Calculated properties

The (10-10) surface of Hf6PtSe2 (P-62m) (12.8 Å film) was studied in r2SCAN+SOC, where its work function equals 3.80 eV.